Computed values

With DFT-r2SCAN, we obtain for Pt2Si3 (space group P-3m1, trigonal) a formation energy of -0.29 eV/atom.